First-principles data

symmetric [1-10] tilt boundary Σ19 (116) with Mg solute in its core in body-centred cubic Mo, solute in place of Mo, solute density per area 3.27 nm⁻²; PBEsol + Landauer transport (remark: the same calculation in r2SCAN missed its lab check on pure metals' clean boundaries; may not be converged); excess specific resistance relative to the clean boundary 0.039 fΩ m²; specific resistance 0.859 fΩ m²; average electron reflection coefficient 52.2 %; G/A (Landauer) 0.6082 ×10¹⁵ S/m²
Ni2Al3 (P-3m1), B bound to the Al vacancy, lowest of the inequivalent Al sites, B coordinated by 6 Ni and 6 Al, vacancy formation included, B referenced to α-rhombohedral B, removed Al referenced to the pure element; RPBE on rescaled r2SCAN geometries (remark: not checked against measurements); solution energy without ZPE correction 2.02 eV
a-Ga-Zn-O (cation ratio Ga:Zn = 1:1), Ga atom (neighbours O at 1.85, 1.89 and 1.93 Å; H at 2.03 Å; nearest metal Zn at 2.95 Å; 1.92 Å from the defect) with the most spin in its sphere at an O vacancy holding one H (charge 0; as H on metal; the missing O was bonded to 3 Ga; nearest metals Ga at 1.9 Å, Ga at 2.0 Å, Ga at 2.4 Å, Zn at 2.9 Å and Zn at 3.4 Å); DFT-r2SCAN (remark: a learned potential made the glass; it may ionize in a larger cell; this form is never the stable one in HSE06); l = 0 component of the spin population in the atom's PAW augmentation sphere 0.157 electrons; n_p↑ − n_p↓ within the atomic PAW sphere 0.091 electrons; local d spin magnetization in the PAW sphere -0.002 electrons
hydroxylated monoclinic ZrO2(-111) surface bearing 4.5 bridging OH per nm², reaction O-H* + Zr(NEt2)4 → O-Zr(NEt2)3* + HNEt2 (first ligand exchange), simulation cell of area 1.33 nm²; r2SCAN+rVV10 (remark: this method missed its lab check on barriers; a barrierless path may exist; includes a rearrangement after desorption); largest energy rise from any state to any later state along the reaction coordinate, including product desorption 0.19 eV
amorphous In-Ga oxide (In:Ga = 1:1), O atom (bonded to 1 In and 3 Ga; to 1 In and 2 Ga without the defect; 3.01 Å from the defect) at an O vacancy with one H 2.1 Å away (charge -1; as H on metal; the missing O was bonded to 2 In and 1 Ga; the metals nearest to the vacant site are Ga at 1.6 Å, In at 2.0 Å, In at 2.2 Å, In at 3.7 Å and Ga at 3.7 Å); HSE06 on r2SCAN geometries (remark: such values missed their lab check; a learned potential made the glass; it may ionize in a larger cell; metals trap two of the electrons, and in HSE06 such forms are almost never as stable as charge +1); NQCC C_Q for ¹⁷O -2.72 MHz
atomic Cl adsorbed on Ni-terminated δ-Ni2Si(100) (axes b < a < c) precovered with 22.9 Ni per nm², 1.05 nm² cell; optB88-vdW//rev-vdW-DF2 (remark: the same calculation in rev-vdW-DF2 missed its lab check on clean surfaces); E_ads (negative if bound) -3.79 eV; change in adsorption energy relative to the clean surface (positive = weaker binding) -0.28 eV
β-Ga2O3 (C2/m), (Be(Ga)–Cl(O)) defect complex, lowest-energy configuration for each charge state; DFT-r2SCAN (remark: not checked against measurements); lowest principal elastic dipole moment at charge 0 (positive sign: defect expands the lattice) -1.4 eV; second-largest principal component of the elastic dipole tensor for charge state 0 (positive if the defect expands the lattice) -1.1 eV; largest principal value of the elastic dipole tensor in charge state 0 (positive for lattice expansion) 8.3 eV
ZrBr3 adsorbed on Al-terminated D023-ZrAl3(110); rev-vdW-DF2 (remark: this method missed its lab check on binding energies); ΔG of adsorption at 200 °C and a pressure of 10 Pa, harmonic adsorbate model -1.68 eV; ΔG of adsorption at 300 °C and a pressure of 10 Pa, harmonic adsorbate model -1.40 eV; ΔG of adsorption at 400 °C and a pressure of 10 Pa, harmonic adsorbate model -1.12 eV
Sc-N bond breaking by OH⁻(aq) in ScN modeled as a ScCl2(H2O)-NHSc(OH)2(H2O) cluster, extra explicit H2O: 3, etchant: 1 mol/L, reaction type: hydrolysis; LC-ωPBE-D3(BJ)/SMD//B3LYP-D4 (remark: this method missed its lab check; the metal has fewer neighbors than in many solids, so may react far more easily than its film; the metal may hold too few waters; ωB97M-V's barriers on metals are below measured ones; forms with a further bridge, which can be much lower, were left out); largest free energy barrier at 25 °C measured from the reactants or any preceding minimum 54.3 kJ/mol; log10 of the Eyring rate constant per bond (s⁻¹) at 25 °C and 1 M etchant 3.3
transition state for H penetration into the Ru(10-10) surface, the weakest-bound atom of a 14.4 H atoms/nm² adlayer (10 per cell), others kept on the surface, between its most stable site within 2.15 Å below the surface and that 2.15–4.3 Å deep; rev-vdW-DF2; largest shift in a host atom's position caused by all hydrogen atoms in the cell 0.14 Å; host deformation energy E_def (per cell, all H atoms combined) 0.57 eV
gaseous Ti(CF3)4, name: tetrakis(trifluoromethyl)titanium; binary-encounter-Bethe (BEB) theory on G0W0 levels//ωB97X-D3(BJ) (remark: not checked against measurements); total electron ionization cross section at 200 eV 21.2 Å²; total electron ionization cross section at 500 eV 14.2 Å²; total electron ionization cross section at 1000 eV 9.10 Å²
hexagonal GaN, (Cd(Ga)–O(N)) defect complex, charge 0, atom: Cd with 3 N at 2.16 Å and 1 O at 2.28 Å, part of the defect; DFT-r2SCAN; Cd Bader charge q (ground state) 1.01 e